Q: What does GGA-PBEsol give for a (11$\bar{2}$0) slab of Ga$_{3}$In$_{2}$As$_{5}$ in R3m, #160 (4.1-Å-thick slab)?
A: The E$_{vac}$ − E$_{CBM}$ is 3.70 eV.

Q: What does HSE06@PBE give for a (010) slab of Ge$_{5}$STe$_{4}$ in Cm, #8 (8.2-Å-thick slab)?
A: The E$_{vac}$ − E$_{CBM}$ is 3.79 eV.